1. the reaction TaF2* + H* → TaF* + HF* on N-terminated ε-TaN(10-11): RPBE//rev-vdW-DF2 (remark: freeing the products takes more than this barrier; only an estimate, as no saddle converged; a reactant or product has no intact minimum) reaction barrier referenced to the separately adsorbed reactants 2.52 eV
2. the gas-phase dissociative ionization e⁻ + BCl2(OtBu) → BCl2⁺ + OtBu + 2 e⁻: PBE0-D3(BJ)//ωB97X-D3(BJ) (remark: not checked against measurements) thermodynamic threshold energy at 0 K 13.04 eV
3. gas-phase dissociative electron attachment e⁻ + ZrF4(thf) → ZrF3(thf)⁻ + F, thf: tetrahydrofuran: PBE0-D3(BJ)//ωB97X-D3(BJ) (remark: not checked against measurements) thermodynamic threshold energy at 0 K 6.33 eV
4. elementary step CH3C(C)CH2* + * → CH3C(C)CH* + H* on Ir(111): harmonic transition-state theory on RPBE//rev-vdW-DF2 200 °C forward rate constant, log10(k/s⁻¹) 6.5, 300 °C forward rate constant, log10(k/s⁻¹) 7.7, 400 °C forward rate constant, log10(k/s⁻¹) 8.5, log₁₀(k_−1/s⁻¹), reverse step, per site with θ = 1 for each reacting adsorbate, T = 300 °C 7.4
5. TaCoSi (Pnma), r2SCAN structure, axes b < a < c: LAK + Boltzmann transport with a constant mean free path (remark: the same calculation in r2SCAN missed its lab check; the mean Hall coefficient's sign depends on the scattering that is assumed) ordinary RH (B ∥ a, B → 0, 295 K) -14.6 ×10⁻¹⁰ m³/C, ordinary RH at 295 K (H ∥ b, low-field limit, negative if electron-like) 11.7 ×10⁻¹⁰ m³/C, ordinary weak-field Hall coefficient at 295 K with the field along the c axis (negative for electron-like carriers) 8.86 ×10⁻¹⁰ m³/C, directional mean of the ordinary Hall coefficient for ωcτ ≪ 1 at 295 K (RH < 0 for electrons) 1.99 ×10⁻¹⁰ m³/C
6. amorphous 4:1:1 indium-gallium-zinc oxide, O atom (bonded to 3 In and 1 Zn; 2.64 Å from the defect) at an O vacancy holding one H (charge +1; as H on metal; the missing O was bonded to 3 In and 1 Zn; nearest metals Zn at 1.9 Å, In at 2.1 Å, In at 2.2 Å, In at 2.4 Å and In at 3.6 Å): r2SCAN meta-GGA (remark: such values missed their lab check; a learned potential made the glass) ¹⁷O quadrupolar coupling constant C_Q 5.04 MHz, ηQ 0.34
7. bare Si(100) p(2×2) surface with tilted dimers, Sn atom (in Cl2Sn; bonded to 2 Cl, and to Si of the surface) of reacted SnCl4 (split into Cl2Sn (on Si) and 2 × Cl (on Si)), surface coverage 0.85 nm⁻²: HSE06 ΔSCF on r2SCAN+rVV10 geometries (remark: not checked against measurements; other products may be lower; less sure, as electrons probably drifted into a level that the hole pulls down) EB(Sn 3d5/2) − EB(Sn 3d5/2 of Sn bonded to 4 Cl in gas-phase SnCl4) -3.08 eV
8. CH3CH(CH3)NC(CH3)NC(CH2)CH3* + O* → CH3CH(CH3)NC(CH3)NC(CH2)CH2* + OH* on Cu(111): rev-vdW-DF2 (remark: this method missed its lab check) reaction barrier referenced to the separately adsorbed reactants 0.38 eV
9. gas-phase dissociation C6F14 → n-C3F7 + n-C3F7, parent molecule: perfluorohexane: ωB97M-V//ωB97X-D3(BJ) (remark: not checked against measurements) dissociation energy at 0 K 3.65 eV
10. Al2O3 on Ga-terminated GaAs(001), model's only Ga atom bonded to three O and two As in the GaAs in a stack: PBEsol on HSE06 geometries (remark: atoms' shifts narrowly missed their lab check; one small model of the interface) initial-state Ga 2p binding-energy shift (relative to the mean line inside the GaAs) -0.39 eV
11. the reaction Mo((CH3)3CN)2Cl2* + SiH3* → Mo((CH3)3CN)2Cl* + SiH3Cl* on Mo(110): harmonic transition-state theory on RPBE//rev-vdW-DF2 (remark: only an estimate, as no saddle converged) log10 of the forward reaction rate per site in s⁻¹ at unit coverages and 200 °C -1.5, log10 of the forward reaction rate per site in s⁻¹ at unit coverages and 300 °C 0.8, log10 of the forward reaction rate per site in s⁻¹ at unit coverages and 400 °C 2.5, log₁₀(k_−1/s⁻¹), reverse step, per site with θ = 1 for each reacting adsorbate, T = 300 °C 5.9
12. amorphous 1:3:2 indium-gallium-zinc oxide, O atom (bonded to 2 In, 1 Ga and 1 Zn; 3.31 Å from the defect) at interstitial H (charge -1; as a hydroxyl; nearest metals Zn at 2.2 Å, Ga at 2.5 Å, Ga at 2.7 Å, In at 2.8 Å and Ga at 3.0 Å): r2SCAN meta-GGA (remark: such values missed their lab check; a learned potential made the glass; it may ionize in a larger cell; metals trap two of the electrons, and in HSE06 such forms are almost never as stable as charge +1; includes a lasting rearrangement of the glass) ¹⁷O quadrupolar coupling constant C_Q -3.33 MHz, ηQ 0.70
13. AgCl(100), reaction Ag(CH3)* → Ag vacancy + Ag(CH3)(g) at a top Ag atom (originally bonded to 4 Cl), 1.81 nm² cell: rev-vdW-DF2//r2SCAN+rVV10 (remark: not checked against measurements; includes a rearrangement of the surface; the whole slab distorted, so it may not be the real surface) energy change on desorption of the etch product 2.01 eV
14. pair of neutral O and Ag atoms in vacuum, putative electronic ground state: scalar-relativistic r2SCAN energy of the second-lowest electron configuration found relative to the lowest at r = 1 Å 0.48 eV, energy of the second-lowest electron configuration found relative to the lowest at r = 1.1 Å 0.22 eV, energy of the second-lowest electron configuration found relative to the lowest at r = 1.2 Å 0.07 eV, energy of the second-lowest electron configuration found relative to the lowest at r = 1.3 Å 0.06 eV, energy of the second-lowest electron configuration found relative to the lowest at r = 1.4 Å 0.16 eV, energy of the second-lowest electron configuration found relative to the lowest at r = 1.5 Å 0.34 eV
15. gas-phase dissociative electron attachment e⁻ + IrMeCl3 → IrMeCl2⁻ + Cl: r2SCAN-D4//ωB97X-D3(BJ) (remark: not checked against measurements) thermodynamic threshold energy at 0 K 0.04 eV
16. MoSi2 (I4/mmm, #139), B randomly substituted for Si, c = 5.8/100 per lattice site, or 9% relative to Si sites only, static ions, directional average: PBEsol + Kubo-Greenwood (remark: not checked against measurements; over 15% unsure, as the sampled cells differ; the extrapolation to zero broadening is over 20% unsure; the host has few or slow carriers, so it may be off severalfold) electrical resistivity in the T → 0 limit 41.5 μΩ·cm, specific residual resistivity of the defects ρ0/c 7.1 μΩ cm per % of sites